DFT results

Task: estimate the r²SCAN+U result for MnNaB2O5 (space group P-1, No. 2) (element: Na).
Answer: energy above hull (E_hull) of the Na-free host framework 199 meV per atom